We ran SevenNet-l3i5 (machine-learned potential) on In4Ga3As7 (R3m) (R3m order with 14% unlike pairs) and found that its formation energy from the elements is -0.3 eV/atom.
We ran PBE+U on EuNiF4 (Cmc21) and found that its formation energy from the elements is -3.2 eV/atom.
We ran SevenNet-l3i5 (machine-learned potential) on Sr2ZrSnO6 (P4/mmm) and found that its volume is 14 Å3/atom.
We ran GGA-PBEsol on ZnN2O6 (Pa-3) (-3% biaxial strain in the (110) plane) and found that its volume is 11 Å3/atom.
We ran AM05+SOC on B2 ScRu (-3% uniaxial strain along [110]) and found that its density of electronic states g(E) within roughly 0.2 eV on either side of the Fermi level is 0.910 states/eV per atom and its Fermi-surface average of vF is 5.092 10⁵ m/s.
When Ba3SnNb2O9 (P-3m1) (+2.25% shear strain between [11-20] and [1-100]) is calculated with GGA-PBE, the theoretical band-gap energy is 1.1 eV.
When GdAu2Sb2 (P21/m) is calculated with PBE+U, the lattice parameter a is 4.656 angstrom, the unit-cell parameter b is 4.558 angstrom, the lattice constant c is 12.02 angstrom and the angle β between the conventional lattice vectors a and c is 98.70 degrees.
When an isolated sheet of indium(II) selenide (+2.4% uniaxial strain in its plane, at right angles to a shortest lattice vector, other dimensions held) is calculated with PBE0@PBE, the theoretical band-gap energy is 2.5 eV.
When orthorhombic iridium monosilicide is calculated with GGA-PBEsol, the density of electronic states g(E) within roughly 0.2 eV on either side of the Fermi level is 0.376 states/eV per atom.
We ran GGA-PBE on Ba3Fe2O6 (I4/mmm) (remark: doubtful: it includes the strain energy of another functional's geometry) and found that its formation energy from the elements is -2.0 eV/atom.
We ran HSE06@PBE on PF5 (I4/m) and found that its theoretical band-gap energy is 8.6 eV.
We ran HSE on ordered Ba0.5Sr0.5TiO3 (P4/mmm) and found that its theoretical band-gap energy is 3.2 eV. In the lab, Ba0.5Sr0.5TiO3 (alloy, Pm-3m) shows an optical gap of 3.05 eV (film, spin-coated at 5500 rpm on Si, annealed at 850 C, Tauc plot from reflectance).